Calculated properties

Within GGA-PBEsol, the band of the O-H stretch of hydrogen-bonded OH bonded to Si (the higher in wavenumber of 2 such; one mode per cell) at the reacting site after the step Hf-O-H* + InMe3 → Hf-O-InMe2* + CH4 (earlier: HfCl4 binds at O-H and loses Cl as HCl, then H2O replaces the grafted group's Cl with OH, releasing HCl (three times)) on OH-terminated α-cristobalite SiO2(101) with 4.9 single Si-OH groups per nm² (1.6 nm² surface cell) (remark: the product may have lower forms) is found to have an average length of the stretching bonds of 1.004 Å.